{"compound": "In2Al2NP3", "space_group": "Pmm2", "system": "+3% strain along the [010] axis, no transverse cell relaxation", "method": "HSE06", "remark": "without LO-TO splitting", "maximum zone-center phonon frequency (no LO-TO splitting) [1/cm]": 620}
{"compound": "Ba2Al2Se5", "space_group": "P-3m1", "method": "vdW-DF3-opt1", "remark": "without LO-TO splitting", "maximum zone-center phonon frequency (no LO-TO splitting) [1/cm]": 427}
{"compound": "TiNi2", "space_group": "Fd-3m", "method": "optB86b-vdW", "remark": "without LO-TO splitting", "maximum zone-center phonon frequency (no LO-TO splitting) [1/cm]": 412}
{"compound": "Ti3Pt2Ga", "space_group": "P4/mmm", "method": "PET-OMAD-S (machine-learned potential)", "remark": "without LO-TO splitting", "maximum zone-center phonon frequency (no LO-TO splitting) [1/cm]": 278}
{"compound": "Zr3SeS5", "space_group": "R3", "system": "+1% biaxial strain in the (0001) plane", "method": "rVV10", "remark": "without LO-TO splitting", "maximum zone-center phonon frequency (no LO-TO splitting) [1/cm]": 298}
{"compound": "LiZnN", "space_group": "F-43m", "system": "-0.5% uniaxial strain along [111]", "method": "PBEsol", "remark": "without LO-TO splitting", "maximum zone-center phonon frequency (no LO-TO splitting) [1/cm]": 488}
{"compound": "CdHe2HfF6", "space_group": "Fm-3m", "method": "PBEsol", "remark": "doubtful: two programs disagree under PBEsol; without LO-TO splitting", "maximum zone-center phonon frequency (no LO-TO splitting) [1/cm]": 656}
{"compound": "TaGa", "space_group": "Cmcm", "method": "PBEsol", "remark": "without LO-TO splitting", "maximum zone-center phonon frequency (no LO-TO splitting) [1/cm]": 302}
{"compound": "Ta2NbN3", "space_group": "Amm2", "method": "SevenNet-0 (machine-learned potential)", "remark": "without LO-TO splitting", "maximum zone-center phonon frequency (no LO-TO splitting) [1/cm]": 571}
{"compound": "GaAlS2Se", "space_group": "Cm", "system": "+1% (100) biaxial strain, out-of-plane dimension fixed", "method": "r²SCAN", "remark": "without LO-TO splitting", "maximum zone-center phonon frequency (no LO-TO splitting) [1/cm]": 495}
{"compound": "CaMgAsCl", "space_group": "R-3m", "system": "at 6 GPa", "method": "r2SCAN+D3(BJ)", "remark": "without LO-TO splitting", "maximum zone-center phonon frequency (no LO-TO splitting) [1/cm]": 326}
{"compound": "CsScS2", "space_group": "P6_3/mmc", "method": "r²SCAN", "remark": "without LO-TO splitting", "maximum zone-center phonon frequency (no LO-TO splitting) [1/cm]": 363}
{"compound": "L21 Fe2GaV", "system": "(001) in-plane biaxial strain of -1.5%", "method": "r²SCAN", "remark": "without LO-TO splitting", "maximum zone-center phonon frequency (no LO-TO splitting) [1/cm]": 332}
{"compound": "SrZrSi2O7", "space_group": "C2", "system": "constrained to the SrZrGe2O7 lattice", "method": "r²SCAN", "remark": "without LO-TO splitting", "maximum zone-center phonon frequency (no LO-TO splitting) [1/cm]": 910}
{"compound": "LiTaF6 (lithium hexafluorotantalate)", "space_group": "C2/m", "method": "PBEsol", "remark": "without LO-TO splitting", "maximum zone-center phonon frequency (no LO-TO splitting) [1/cm]": 697}
{"compound": "Ta2NiIrPt2Zn2", "space_group": "C222", "system": "(001) in-plane biaxial strain of +1.6%", "method": "PBEsol", "remark": "without LO-TO splitting", "maximum zone-center phonon frequency (no LO-TO splitting) [1/cm]": 226}